First-principles data

Within r2SCAN+rVV10, thallium(I) fluoride (TlF) [P4/nmm] is found to have an electron mass (in the ab plane) of 0.31 m_e and an electron mass (along c) of 0.51 m_e.
Within r2SCAN+rVV10, CsKLiBr₃ [Cmcm] is found to have an electron mass (along a) of 0.38 m_e, an electron mass (along c) of 0.40 m_e and an electron mass (along b) of 0.40 m_e.
Tl₂HfCl₄F₂ [C2/m] was studied in r2SCAN+rVV10, where its electron mass (along b) equals 0.80 m_e, its electron mass (at 16° from a) equals 2.1 m_e and its electron mass (at 16° from the normal to the ab plane) equals 3.3 m_e.
Within r2SCAN, NaBiO₂ [C2/c] is found to have an electron mass (at 14° from the normal to the bc plane) of 0.28 m_e, an electron mass (along b) of 0.41 m_e and an electron mass (at 14° from c) of 0.85 m_e.
Zn₂Mn₃O₈ [Pmn2₁] was studied in r2SCAN+U, where its electron mass (along c) equals 1.5 m_e, its electron mass (along a) equals 1.6 m_e and its electron mass (along b) equals 2.6 m_e.
Within r2SCAN+rVV10, antimony oxybromide (SbOBr) [C2/m] is found to have an electron mass (at 13° from a) of 0.19 m_e, an electron mass (along b) of 1.4 m_e and an electron mass (at 13° from the normal to the ab plane) of 1.6 m_e.
AcAgCr₂O₈ [P3̄m1] was studied in r2SCAN, where its electron mass (in the ab plane) equals 3.8 m_e and its electron mass (along c) equals 29 m_e.
Within r2SCAN+rVV10, Na3CeAc2Se6 [C2/m] is found to have an electron mass (along b) of 9.6 m_e and an electron mass (at 21° from [101]) of 44 m_e.
Rb2KCdF5 [Immm] was studied in r2SCAN, where its electron mass (along a) equals 0.51 m_e, its electron mass (along c) equals 0.54 m_e and its electron mass (along b) equals 0.55 m_e.
Within r2SCAN, Cu₂HgSiSe₂S₂ [Fmm2] is found to have an electron mass (along b) of 0.13 m_e, an electron mass (along a) of 0.19 m_e and an electron mass (along c) of 0.20 m_e.
LaPmO₂Br₂ [P4mm] was studied in r2SCAN+rVV10, where its electron mass (in the ab plane) equals 0.61 m_e and its electron mass (along c) equals 1.8 m_e.
SrPTe3 [P21/c] was studied in r2SCAN+rVV10, where its electron mass (at 23° from the normal to the bc plane) equals 0.59 m_e, its electron mass (along b) equals 0.60 m_e and its electron mass (at 3° from [10−1]) equals 1.4 m_e.
Within r2SCAN, GaPuF₆ [R3̄m] is found to have an electron mass (in the ab plane) of 7.6 m_e and an electron mass (along c) of 11 m_e.
HgGa₂Se₃S [P1] was studied in r2SCAN+rVV10, where its electron mass (at 15° from [1−10]) equals 0.14 m_e, its electron mass (at 13° from [110]) equals 0.15 m_e and its electron mass (at 8° from the normal to the ab plane) equals 0.24 m_e.
Within r2SCAN, Na₂HoTmS₄ [P2/m] is found to have an electron mass (at 4° from the normal to the ab plane) of 0.75 m_e and an electron mass (across that direction) of 0.50 m_e.
RbAcTiO4 [P21/m] was studied in r2SCAN, where its electron mass (along b) equals 0.64 m_e, its electron mass (at 22° from the normal to the bc plane) equals 0.65 m_e and its electron mass (at 15° from [10−1]) equals 0.93 m_e.